Computed values

fcc Ru by GGA-PBEsol -> density of states within about 0.2 eV of the Fermi level 1.052 states/eV per atom, mean Fermi velocity 6.968 10⁵ m/s
hexagonal Na3Bi (P63/mmc), (0001) surface, 14.0 Å film by GGA-PBEsol -> surface energy 0.36 J/m²
Hf$_3$Ti$_3$N$_4$O$_6$ (Amm2), neutral O vacancy (next to 4 Ti), periodic cell with 48 atoms by r²SCAN -> computed widest gap near the Fermi level 1.517 eV, computed gap between filled and empty levels 0.458 eV
InGaN2, (11-20) film, about 8 Å thick (on the ordered crystal's own axes) by HSE06@PBE -> electron affinity 4.29 eV
TiMoSi$_2$ (Pmn2$_1$) by GGA-PBEsol -> density of states within about 0.4 eV of the Fermi level 0.579 states/eV per atom
Ta2SeS4 (C2/m) by PBE+D3(BJ) -> energy of formation -0.85 eV per atom
HfTiSe2Te2 (P2/m), sheet, 1 layer by PBE+D3(BJ) -> work function 4.95 eV
In$_5$Ga$_3$P$_4$Sb$_4$ (Pm) by MACE-MPA-0 (machine-learned potential) -> bulk modulus 53 GPa
chalcopyrite CuInSe$_2$ (I$\bar{4}$2d), neutral In vacancy, periodic cell with 32 atoms by GGA-PBE -> mean outward shift of the defect site's first shell of neighbours -0.152 Å, largest shift of a host atom 0.169 Å
ordered Sn$_{0.5}$Si$_{0.5}$O$_2$ (C222$_1$), neutral Sn vacancy, periodic cell with 24 atoms by WC -> net spin moment of the cell 4 μB, largest spin moment on one atom 0.871 μB
wurtzite BP (P63mc), (10-10) surface, 5.5 Å film by GGA-PBE -> ionization potential 5.44 eV
HfSSe (P3m1), P-for-S substitution, +1.5% biaxial strain in the (0001) plane, 1/9 doping by LDA -> substitution energy 2.38 eV
Li$_2$TaNbO$_6$ (R3) by GGA-PBEsol -> lattice constant a 5.201 Å, lattice constant c 14.19 Å
TaNbN2 (Cm), Hf substituting for Ta (site 2 of 2), 1 in 8 by GGA-PBEsol -> lattice constant a 10.65 Å, lattice constant b 2.889 Å, lattice constant c 5.778 Å, mean distance from the doped site to its 6 nearest neighbours 2.243 Å, change in volume per atom 0.464 %
TiNbCN (P4/mmm), Pb-for-Nb substitution, substitution level 1/8 by GGA-PBEsol -> substitution energy 8.25 eV
(1 1 1)-oriented fluorite CdF$_2$ surface, film 12.5 angstroms in thickness by HSE06@PBE -> computed band gap 5.21 eV [measured: bulk CdF2 (cubic fluorite, Fm-3m): band gap = 8.0 eV]